Calculated properties

α-cristobalite SiO2(101) surface with 4.9 Si-H groups per nm², reaction Si-H* + Ru(PhEt)(Et-chd) → Si-Ru(Et-chd)(PhEt·H)* (Ru(PhEt)(Et-chd) = (1-ethyl-1,4-cyclohexadiene)(ethylbenzene)ruthenium), in-plane cell area 1.63 nm², pressure of the gas 10 Pa / transition-state theory on HSE06-D3(BJ)//r2SCAN+rVV10 (remark: r2SCAN+rVV10 missed its lab check on sticking probabilities; a lower path may exist; with estimated vibrations) / log10 of the rate constant of the reaction from the adsorbed state in s⁻¹ (250 °C) -0.8
a-Si3N4 with 4.3 F/nm² and 4.3 NH/nm², reaction N-H* + Ru(PhEt)(Et-chd) → N-Ru(PhEt)(Et-chd·H)* (Ru(PhEt)(Et-chd) = (1-ethyl-1,4-cyclohexadiene)(ethylbenzene)ruthenium), in-plane cell area 1.16 nm², pressure of the gas 10 Pa / transition-state theory on optB88-vdW//r2SCAN+rVV10 (remark: r2SCAN+rVV10 missed its lab check on sticking probabilities; a lower path may exist; crowded by its periodic images; its edge-sharing tetrahedra may be unusually reactive; one patch of a glass that a learned potential made; the saddle may be that of another motion; the slab has a lower form; with estimated vibrations) / log10 of the rate constant of the reaction from the adsorbed state in s⁻¹ (250 °C) -2.5
hydroxylated monoclinic HfO2(-111) surface with 2.3 terminal and 2.3 bridging OH groups per nm², reaction Ru(EtCp)2 → Ru(EtCp)* + EtCp* (Ru(EtCp)2 = bis(ethylcyclopentadienyl)ruthenium), in-plane cell area 1.31 nm², pressure of the gas 10 Pa / transition-state theory on rev-vdW-DF2//r2SCAN+rVV10 (remark: this method missed its lab check on sticking probabilities; with estimated vibrations) / log10 of the rate constant of the reaction from the adsorbed state in s⁻¹ (250 °C) -11.5
clean tungsten (110) surface, reaction Ta(NtBu)(NMe2)3 → Ta(NtBu)(NMe2)2* + NMe2* (Ta(NtBu)(NMe2)3 = (tert-butylimido)tris(dimethylamido)tantalum) at a full inhibitor layer of aniline (bound by aniline → C6H6N* + ½ H2; 2.7 per nm²), in-plane cell area 1.48 nm², pressure of the gas 10 Pa / transition-state theory on optB88-vdW//r2SCAN+rVV10 (remark: not checked against measurements; the inhibitors move aside, over an unknown barrier; with estimated vibrations) / log10 of the rate constant of the reaction from the adsorbed state in s⁻¹ (250 °C) -6.6
clean copper (111) surface, reaction [C4H9S]* + Ru(chd)(CO)3 → [C4H9S]Ru(chd)(CO)2* + CO (Ru(chd)(CO)3 = tricarbonyl(1,3-cyclohexadiene)ruthenium) at a full inhibitor layer of butanethiol (bound by BuSH → C4H9S* + ½ H2; 6.1 per nm²), in-plane cell area 1.48 nm², pressure of the gas 10 Pa / transition-state theory on rev-vdW-DF2//r2SCAN+rVV10 (remark: not checked against measurements; from a constrained structure, not a true saddle; with estimated vibrations) / log10 of the rate constant of the reaction from the adsorbed state in s⁻¹ (250 °C) -59.6
clean (100) surface of TiN, reaction [C2H3O2]* + Ru(EtCp)(NC4H4) → EtCp* + [C2H3O2]Ru(NC4H4)* (Ru(EtCp)(NC4H4) = (ethylcyclopentadienyl)(pyrrolyl)ruthenium) at a full inhibitor layer of acetic acid (bound by AcOH → C2H3O2* + ½ H2; 5.6 per nm²), in-plane cell area 1.78 nm², pressure of the gas 10 Pa / transition-state theory on rev-vdW-DF2//r2SCAN+rVV10 (remark: not checked against measurements; from a constrained structure, not a true saddle; its electronic state is in doubt; with estimated vibrations) / log10 of the rate constant of the reaction from the adsorbed state in s⁻¹ (250 °C) -37.5
bare Co(0001), reaction C6H9* + H2 → hexyne + H* at a full inhibitor layer of 3-hexyne (bound by hexyne → C6H9* + ½ H2; 3.4 per nm²), 1.47 nm² cell, gas at 10 Pa / transition-state theory on optB88-vdW//r2SCAN+rVV10 (remark: r2SCAN+rVV10 missed its lab check on layers' densities and losses; a higher saddle may lie on the way; a lower path may exist) / log10 of the rate constant of the reaction from the adsorbed state in s⁻¹ (250 °C) 10.3 / log10 of the reverse rate constant in s⁻¹ (250 °C) 8.7 / log10 of the reaction probability per collision (250 °C) -6.1
Mo native oxide, modeled as a-MoO3 with 4.1 OH/nm², reaction [C2H3O2]* + Ru(tmm)(CO)3 → [C2H3O2]Ru(tmm)(CO)2* + CO (Ru(tmm)(CO)3 = tricarbonyl(trimethylenemethane)ruthenium) at a full inhibitor layer of acetic acid (bound by AcOH + OH* → C2H3O2* + H2O; 4.1 per nm²), in-plane cell area 1.46 nm², pressure of the gas 10 Pa / transition-state theory on optB88-vdW//r2SCAN+rVV10 (remark: not checked against measurements; a structure isn't fully relaxed; from a constrained structure, not a true saddle; one patch of a glass that a learned potential made; the reference layer relaxed to a lower form; with estimated vibrations) / log10 of the rate constant of the reaction from the adsorbed state in s⁻¹ (250 °C) -3.4